Calculated properties

Calculations on the zirconium boride Zr₃B₄ (Immm) with r²SCAN yield a mean Bader charge (Zr) of 1.41 e and a mean Bader charge (B) of -1.06 e.

Calculations on barium hydride iodide (P4/nmm) with r2SCAN+rVV10 yield a mean Bader charge (Ba) of 1.46 e, a mean Bader charge (H) of -0.71 e and a mean Bader charge (I) of -0.75 e.

With r2SCAN+rVV10, we obtain for the rubidium potassium phosphide RbKP₃ (Fmmm) a mean Bader charge (Rb) of 0.79 e, a mean Bader charge (K) of 0.79 e and a mean Bader charge (P) of -0.52 e.

Calculations on the silver copper plutonium chloride Ag₂CuPuCl₈ (P-1) with r2SCAN+U+rVV10 yield a mean Bader charge (Ag) of 0.70 e, a mean Bader charge (Cu) of 0.98 e, a mean Bader charge (Pu) of 2.23 e and a mean Bader charge (Cl) of -0.58 e.

With r2SCAN+rVV10, we obtain for the potassium sodium silver chloride K₂NaAgCl₄ (Imma) a mean Bader charge (K) of 0.84 e, a mean Bader charge (Na) of 0.88 e, a mean Bader charge (Ag) of 0.61 e and a mean Bader charge (Cl) of -0.79 e.

With r2SCAN+rVV10, we obtain for the cesium hafnium chloride CsHf₂Cl₉ (P2/c) a mean Bader charge (Cs) of 0.89 e, a mean Bader charge (Hf) of 2.46 e and a mean Bader charge (Cl) of -0.65 e.

Calculations on the Nb-Fe-Ga compound Nb₄FeGa (P4/mcc) with r²SCAN yield a mean Bader charge (Nb) of 0.56 e, a mean Bader charge (Fe) of -1.17 e and a mean Bader charge (Ga) of -1.07 e.

With r²SCAN, we obtain for the yttrium zinc fluoride YZnF₆ (Fm-3m) a mean Bader charge (Y) of 2.42 e, a mean Bader charge (Zn) of 1.78 e and a mean Bader charge (F) of -0.70 e.

Calculations on Mg3Ag (Pmmn) with r²SCAN yield a mean Bader charge (Mg) of 1.31 e and a mean Bader charge (Ag) of -3.92 e.

With r²SCAN, we obtain for silver fluoride (P-6m2) a mean Bader charge (Ag) of 0.73 e and a mean Bader charge (F) of -0.73 e.

With r²SCAN, we obtain for the niobium nickel germanide Nb₄NiGe (P4/mcc) a mean Bader charge (Nb) of 0.61 e, a mean Bader charge (Ni) of -1.28 e and a mean Bader charge (Ge) of -1.16 e.

Calculations on the Rb-Au-Ga compound RbAu₃Ga₂ (Pnma) with r²SCAN yield a mean Bader charge (Rb) of 0.78 e, a mean Bader charge (Au) of -0.65 e and a mean Bader charge (Ga) of 0.58 e.

Calculations on the Zr-Pd-Al-Bi compound Zr₂Pd₂AlBi (I-42d) with r²SCAN yield a mean Bader charge (Zr) of 1.63 e, a mean Bader charge (Pd) of -1.98 e, a mean Bader charge (Al) of 1.16 e and a mean Bader charge (Bi) of -0.47 e.

Calculations on Cu₂RbSbBr₆ (R-3) with r2SCAN+rVV10 yield a mean Bader charge (Rb) of 0.86 e, a mean Bader charge (Cu) of 0.55 e, a mean Bader charge (Sb) of 1.40 e and a mean Bader charge (Br) of -0.56 e.

With r²SCAN, we obtain for the Ga-Al-Sn compound Ga₂AlSn (R-3m) a mean Bader charge (Ga) of -0.43 e, a mean Bader charge (Al) of 0.81 e and a mean Bader charge (Sn) of 0.06 e.

With r²SCAN, we obtain for Ca2Rh3ZnGa4 (P-4m2) a mean Bader charge (Ca) of 1.42 e, a mean Bader charge (Rh) of -1.10 e, a mean Bader charge (Zn) of -0.01 e and a mean Bader charge (Ga) of 0.12 e.